{"formula": "Mo", "case": "(001) film, with a thickness of about 8 Å", "xc": "PBEsol", "electron work function [eV]": 4.07}
{"formula": "Si4CGe3", "sg": "Amm2, no. 38", "case": "S replacing C (S(C)), 1/4 substitution", "xc": "r²SCAN", "remark": "doubtful: it includes the strain energy of another functional's geometry", "substitution energy E_sub [eV]": -2.56}